{"formula": "La3AcO4Cl4", "sg": "Pmm2", "xc": "r2SCAN+rVV10", "G [GPa]": 39, "Young's modulus E [GPa]": 100}
{"formula": "L12 Pt₃Cu", "sg": "Pm3̄m", "xc": "r2SCAN+rVV10", "G [GPa]": 82, "Young's modulus E [GPa]": 222}
{"formula": "CsNdTe₂", "sg": "R3̄m", "xc": "r2SCAN+rVV10", "G [GPa]": 17, "Young's modulus E [GPa]": 43}
{"formula": "GeAs₄Se₇", "sg": "P3̄m1", "xc": "r2SCAN+rVV10", "G [GPa]": 28, "Young's modulus E [GPa]": 68}